Simulation summary

Within r2SCAN ΔSCF, the complex formed by a substitutional S impurity and a substitutional Te impurity in diamond cubic silicon in Fd-3m, No. 227 (charge 0, atom: Te with 3 Si at 2.57 Å and 1 S at 3.21 Å, part of the defect) (remark: such values missed their lab check, which had only other elements; one k-point can split like atoms by about 0.3 eV) is found to have an initial-state term of ΔEB(Te 3d) (reference: Te on the Si site, defect charge +2) of -1.64 eV.